- AgAl2Ba (space group #63): r²SCAN heat of formation -0.3 eV atom⁻¹
- PdRuSi2Y (space group #119): r²SCAN heat of formation -1.0 eV atom⁻¹
- Ge3Yb5 (space group #193): r²SCAN heat of formation -0.8 eV atom⁻¹
- PoY (space group #225): r²SCAN+rVV10 heat of formation -1.1 eV atom⁻¹
- CaS6Sr (space group #5): r²SCAN heat of formation -1.2 eV atom⁻¹
- Mo3SeCl7 (space group Cm): r²SCAN+U+rVV10 heat of formation -1.0 eV atom⁻¹
- La6Ni2Ga (space group Immm): r²SCAN heat of formation -0.3 eV atom⁻¹
- NiO20P4Ti4 (space group #14): r²SCAN+U heat of formation -2.6 eV atom⁻¹
- AmCa3Mn2O8 (space group #99): r²SCAN+U heat of formation -2.8 eV atom⁻¹
- Sc4ZrP5 (space group Immm): r²SCAN heat of formation -1.7 eV atom⁻¹
- Cs2H5HgRb (space group #140): r²SCAN heat of formation -0.2 eV atom⁻¹
- NiRhZnZr (space group #119): r²SCAN heat of formation -0.6 eV atom⁻¹
- LaY2Sn7 (space group Cmmm): r²SCAN heat of formation -0.6 eV atom⁻¹
- As6Ru7U4 (space group #229): r²SCAN heat of formation -0.7 eV atom⁻¹
- La3AsTe2 (space group Immm): r²SCAN+rVV10 heat of formation -1.9 eV atom⁻¹
- CoInPaS3 (space group #63): r²SCAN heat of formation -1.1 eV atom⁻¹
- InTe2Ti (space group #164): r²SCAN+rVV10 heat of formation -0.6 eV atom⁻¹
- La8Rh5Cu (space group I-4): r²SCAN heat of formation -0.6 eV atom⁻¹
- LaPd6Si6 (space group Ibam): r²SCAN heat of formation -0.7 eV atom⁻¹
- Cl6SeTl2 (space group #225): r²SCAN+rVV10 heat of formation -0.9 eV atom⁻¹
- AgInZr (space group #194): r²SCAN heat of formation -0.2 eV atom⁻¹
- Cl7Cs3Pu (space group #8): r²SCAN+rVV10 heat of formation -2.3 eV atom⁻¹
- NbSiTi (space group #62): r²SCAN heat of formation -0.6 eV atom⁻¹
- As2I3PSr6 (space group #12): r²SCAN+rVV10 heat of formation -1.7 eV atom⁻¹